According to r2SCAN+rVV10, N substituting for S in TiS (P-6m2) (1 in 18) has a ΔE_sub of 1.49 eV.
According to GGA-PBEsol, Ti substituting for Nb in beta-Nb2C (P-31m) (1 in 18) has a ΔE_sub of -0.07 eV.
At the mBEEF level, an arsenic-for-phosphorus substitution (As_P) in cubic Ti4P3 (I-43d) (sublattice concentration 1/12) shows a ΔE_sub of 0.56 eV.
According to vdW-DF3-opt1, Sr substituting for Ba in BaRh3Ge2 (P6/mmm) (1 in 6) (remark: doubtful: it includes the strain energy of another functional's geometry) has a ΔE_sub of -0.20 eV.
At the r2SCAN meta-GGA level, a boron-for-silicon substitution (B_Si) in tetragonal Ca2GeSiN4 (I-4) (sublattice concentration 1/4) shows a ΔE_sub of 3.77 eV.
According to optB88-vdW, a rhenium-for-strontium substitution (Re_Sr) in orthorhombic strontium stannate (Imma) (sublattice concentration 1/8) (remark: doubtful: it includes the strain energy of another functional's geometry) has a ΔE_sub of 8.83 eV.
At the r2SCAN meta-GGA level, a tantalum-for-molybdenum substitution (Ta_Mo) (site 2 of 2) in hexagonal K2Mo3As3 (P-6m2) (sublattice concentration 1/12) shows a ΔE_sub of -0.08 eV.
According to HSE06 hybrid DFT, Sn substituting for Sb (site 3 of 3) in La2Ir3AgSb4 (C222) (1 in 12) (remark: doubtful: it includes the strain energy of another functional's geometry) has a ΔE_sub of 0.38 eV.
According to GGA-PBEsol, Cd substituting for La in La2CuO4 (Cmce) (1 in 8) has a ΔE_sub of 6.41 eV.
According to r2SCAN+D3(BJ)-ATM, a phosphorus-for-oxygen substitution (P_O) (site 1 of 3) in orthorhombic Ag2BiO3 (Pnn2) (sublattice concentration 1/12) has a ΔE_sub of 2.47 eV.
According to PET-OMat-S (machine-learned potential), an antimony-for-germanium substitution (Sb_Ge) in CuAl2-type iron digermanide (sublattice concentration 1/16) has a ΔE_sub of 0.53 eV.
At the GGA-PBEsol level, As substituting for Ge (next to 1 Si and 3 Sn) in Sn7Ge2Si5 (R3m) (1 in 6) shows a ΔE_sub of 0.36 eV.
At the GGA-PBEsol level, a bismuth-for-niobium substitution (Bi_Nb) in Cr3Si-type triniobium aluminide (sublattice concentration 1/24) shows a ΔE_sub of 0.52 eV.
At the BEEF-vdW level, a nickel-for-manganese substitution (Ni_Mn) in orthorhombic lanthanum manganite (Pnma) (sublattice concentration 1/8) (remark: doubtful: it includes the strain energy of another functional's geometry) shows a ΔE_sub of 1.91 eV.
At the r2SCAN meta-GGA level, a niobium-for-vanadium substitution (Nb_V) in monoclinic VP2O7 (P21) (sublattice concentration 1/4) shows a ΔE_sub of -1.73 eV.
At the GGA-PBEsol level, an oxygen-for-sulfur substitution (O_S) in tetragonal MgCdZn2S4 (I-42m) (sublattice concentration 1/20) shows a ΔE_sub of -0.98 eV.